Simulation summary

| Crystal | Space group | Case | Method | Theoretical band gap [eV] |
|---|---|---|---|---|
| CuAuBi2Te6 | Cm | +0.8% uniaxial strain along [001] | DFT-HSE06 | 0.58 |
| MgZr2ScRu2 | I4mm | - | v2-sregTM | 0.00 |